Computed values

rev-vdW-DF2 run on bare Ru(0001), band of the bend of CH bonded to two C and N (the higher in wavenumber of 2 such; 2 modes per cell) at the reacting site after the step SiH3(NiPr2) → SiH3* + NiPr2*, 1.0 nm² cell (remark: such values missed their lab check in r2SCAN+rVV10; the product may have lower forms) finished: intensity-weighted mean harmonic frequency = 1297 cm⁻¹
RPBE run on Ge, defect pair of a substitutional N atom and a substitutional N atom (N_Ge–N_Ge), at the measured lattice, charge 0, D3d symmetry, local vibrational mode: the 2nd highest of 3, shared by the defect's N and N, 2-fold degenerate (remark: the cell may be too small) finished: vibrational wavenumber in the harmonic approximation using a cell with 64 sites and a single k point = 569 cm⁻¹
DFT (PBEsol) run on α-cristobalite SiO2(101) with 4.9 single silanols per nm², band of the O-H stretch of OH bonded to Si (2 modes per cell) at the reacting site after the step O-SiMe3* + WF6 → O-WF5* + SiMe3F (earlier: SiMe3(NMe2) binds at O-H and loses NMe2 as HNMe2), 1.6 nm² cell (remark: such values missed their lab check in r2SCAN+rVV10; the product may have lower forms) finished: intensity-weighted mean harmonic frequency = 3706 cm⁻¹
r²SCAN+rVV10 run on pristine Mo(110) slab, band of the Si-Cl stretch of Cl bonded to Si (mixed with the Mo-Si stretch of Si bonded to three Cl and Mo; one mode per cell) at the reacting site after the step SiCl4 → SiCl3* + Cl*, supercell cross-section 1.1 nm² (remark: such values missed their lab check in r2SCAN+rVV10; the product may have lower forms) finished: vibrational frequency in the harmonic approximation = 544 cm⁻¹
DFT (PBEsol) run on hydroxylated (1̄11)-oriented monoclinic HfO₂ surface with 2.3 × 10¹⁴ terminal and 2.3 × 10¹⁴ bridging OH per cm², band of the O-H stretch of hydrogen-bonded OH bonded to two Hf (the higher in wavenumber of 2 such; one mode per cell) at the reacting site after the step O-H* + O-Hf(OH)3* → (O)2Hf(OH)2* + H2O (earlier: HfCl4 binds at O-H and loses Cl as HCl, then H2O replaces the grafted group's Cl with OH, releasing HCl (three times)), supercell cross-section 1.3 nm² (remark: such values missed their lab check in r2SCAN+rVV10; the product may have lower forms) finished: vibrational frequency in the harmonic approximation = 3237 cm⁻¹
rev-vdW-DF2 run on Si(100)-(2×1):H with one H bonded to each Si of every dimer, band of the skeletal bend at CH bonded to two C and Si (mixed with the Si-C stretch of CH bonded to two C and Si; bend of CH bonded to two C; the lower in wavenumber of 2 such; one mode per cell) at the reacting site after the step Si-H* + CoCp2 → Si-C5H5* + CoH(C5H5), supercell cross-section 1.2 nm² (remark: the product may have lower forms) finished: vibrational frequency in the harmonic approximation = 672 cm⁻¹
DFT (r2SCAN) run on zinc-blende GaP in F-43m, vacancy of P next to interstitial H, charge +2, C3v symmetry, local vibrational mode: the highest of 2, mainly a stretch of Ga-H finished: vibrational frequency in the harmonic approximation = 1551 cm⁻¹, vibrational wavenumber in the harmonic approximation using a cell with 64 sites and a single k point = 1542 cm⁻¹, ω_harm (defect H → D) = 1104 cm⁻¹
PBEsol at r²SCAN's lattice run on m-ZrO₂, defect pair of O-site C and Zr-site Si (C_O–Si_Zr), charge +3, at a 3-fold site of O, C1 symmetry, local vibrational mode: the 3rd highest of 3 (remark: its lab check passed, but had no case like this; may lie within the host's longitudinal optical band) finished: vibrational frequency in the harmonic approximation = 797 cm⁻¹
rev-vdW-DF2 run on hydroxylated α-Al2O3(0001), with 15.3 bridging OH per nm², band of the Al-O stretch of OH bonded to two Al (one mode per cell) at the reacting site after the step O-HfCl3* + H2O → O-HfCl2(OH)* + HCl (earlier: HfCl4 binds at O-H and loses Cl as HCl), 1.4 nm² cell (remark: such values missed their lab check in r2SCAN+rVV10; the product may have lower forms; less sure, as it couples to atoms that were held) finished: vibrational frequency in the harmonic approximation = 684 cm⁻¹
r²SCAN+rVV10 run on a-InGaZnO₄ surface at a coverage of 6.9 OH/nm², band of the C-C stretch of CH3 bonded to C (mixed with the wag of SiH2 bonded to N and O; the lower in wavenumber of 2 such; 2 modes per cell) at the reacting site before the step O-H* + O-SiH2(NEt2)* → (O)2SiH2* + HNEt2 (earlier: SiH2(NEt2)2 binds at O-H and loses NEt2 as HNEt2), supercell cross-section 1.2 nm² (remark: such values missed their lab check in r2SCAN+rVV10; one small patch, and a learned potential made the glass) finished: intensity-weighted mean harmonic frequency = 937 cm⁻¹
DFT (PBEsol) run on zinc-blende ZnS(110) slab bearing two intact H₂S, one SH and one H for every three surface Zn atoms, band of the bend of SH bonded to Zn (one mode per cell) at the reacting site before the step S-H* + HfCl4 → S-HfCl3* + HCl, supercell cross-section 1.2 nm² finished: vibrational frequency in the harmonic approximation = 547 cm⁻¹
DFT (r2SCAN) run on beta-Ga2O3 in C2/m, Be on Ga's site next to Si on Ga's site, charge 0, at a 4-fold site of Ga, C1 symmetry, local vibrational mode: the 3rd highest of 4 (remark: its lab check passed, but had no case like this; may lie within the host's longitudinal optical band) finished: vibrational frequency in the harmonic approximation = 829 cm⁻¹, harmonic wavenumber for ²⁸Si → ³⁰Si isotopic substitution at the Si atom of the defect = 821 cm⁻¹, harmonic vibrational frequency with ¹⁸O substituted for ¹⁶O at an O site 1.67 Å from the defect Si atom = 825 cm⁻¹